| Crystal | Space group | System | Method | Result |
|---|---|---|---|---|
| La6PS5 | C2/m | - | DFT-HSE06 | density of states N(E) averaged over approximately EF ± 0.4 eV 0.401 states/eV per atom |
| CaTi2In4 | I4/mmm | - | DFT-HSE06 | density of states N(E) averaged over approximately EF ± 0.4 eV 0.601 states/eV per atom; modulus of rigidity (Hill average) 42.32 GPa; isotropic Young's modulus in the Voigt–Reuss–Hill (VRH) scheme 106.9 GPa; elastic stiffness constant C11 118.0 GPa; elastic stiffness constant C12 63.20 GPa; elastic stiffness constant C13 45.92 GPa |
| YRu2Ge2 | I4/mmm | As substituting for Ge, 1 in 10 | DFT-HSE06 | density of states N(E) averaged over approximately EF ± 0.4 eV 0.346 states/eV per atom |
| Mg2LaZn3 | P6/mmm | - | DFT-HSE06 | density of states N(E) averaged over approximately EF ± 0.4 eV 0.356 states/eV per atom |
| Ni6AlTe2 | Cm | - | DFT-HSE06 | density of states N(E) averaged over approximately EF ± 0.4 eV 0.392 states/eV per atom |
| Cu2SiSe3 | Imm2 | Cl incorporated on the Se sublattice (Cl_Se) (next to 3 Cu and 1 Si), 1 in 15 | DFT (LDA) | density of states N(E) averaged over approximately EF ± 0.4 eV 0.132 states/eV per atom |
| Ru4Ir5 | I4/mmm | - | DFT-HSE06 | density of states N(E) averaged over approximately EF ± 0.4 eV 0.746 states/eV per atom |
| Sr2Cu3Ga4Ge | P-4m2 | Si substituting for Ga (site 1 of 3), 6.25% Si | HISS | density of states N(E) averaged over approximately EF ± 0.4 eV 0.297 states/eV per atom |